Simulation summary

InGa2B2As5 (Imm2, No. 44)
functional: PBEsol
formation enthalpy: -0.02 eV per atom